crystal  case  method  remark  stable charge state at the VBM of GaAs [e]  q(EF = E_CBM), GaAs [e]
H_i near HfO2/Ga-terminated GaAs(001)  5.4 Å into the GaAs from interface 2, the lower cation-terminated (001) face of GaAs against HfO2, bonded to 1 As + 1 Ga at charge +1, bonded to 1 Ga at charge -1  r²SCAN  one site in one model; shallow levels aren't counted; its depth differs with its charge  1  -1
interfacial As-vacancy–2H complex at the Al2O3/GaAs(001) interface with Ga termination  1.7 Å from interface 1 into the GaAs, whose upper (001) face is cation-terminated and abuts Al2O3  HISS  one site in one model; shallow levels aren't counted; includes a wider rearrangement of the stack  1  -1